Simulation summary

Crystal	Method	q(Nb) (Hirshfeld, product) [e]
gas-phase oxidative addition NbHCp2 + HI → NbH2Cp2I	ωB97X-D3(BJ)	0.46